DFT results

Crystal; Space group; System; Method; Remark; Result
GeBi4Se7; P-3m1; -; rev-vdW-DF2; doubtful: the gap is so narrow that the bands may be inverted; hole mass (harmonic mean over directions) 0.150 m_e
B₇NP₆; I-4m2, No. 119; biaxial ε_∥ = -1.5%, (001) plane; GFN1-xTB (tight binding); -; "hole mass (harmonic mean over directions) 0.295 m_e; energy relative to the unstrained cell 5.767 meV/atom; mean in-plane stress, positive in tension -5.699 GPa"